Computed values

With DFT (r2SCAN), we obtain for CrIrPd$_{6}$ [P4/mmm] (remark: doubtful) a cell volume per atom of 14.8 Å³/atom. With TPSS, we obtain for SnSeTe [I2$_{1}$2$_{1}$2$_{1}$] a theoretical smallest direct gap of 1.294 eV. With PBEsol+DMFT, we obtain for Zn$_{6}$MnO$_{8}$ [Fm-3m] a maximum dynamically screened moment of a d shell in the paramagnetic state of 2.987 μ_B and a largest instantaneous d-electron local moment of 3.178 μ_B. With DFT (PBEsol), we obtain for Fe6NiGe [P4/mmm] a cell volume per atom of 11.3 Å³/atom.